Simulation summary

At the HSE06 hybrid DFT level, a Be-for-Ge substitution (Be_Ge) in α-germanium selenide shows a shortest Be–Se separation, defect charge 0 of 2.12 angstrom and a beryllium displacement from the lattice site in the 0 charge state of 1.00 angstrom.